Calculated properties

| compound | symmetry | case | method | remark | substitution energy [eV] |
|---|---|---|---|---|---|
| CaLa2HfO6 | R3 | Bi substituting for Hf, 1 in 4 | HSE06 | doubtful: two programs disagree under PBEsol | 8.91 |
| Ca6Ge2O | P21/c | S substituting for O, 1 in 4 | mBEEF | doubtful: it includes the strain energy of another functional's geometry | 2.27 |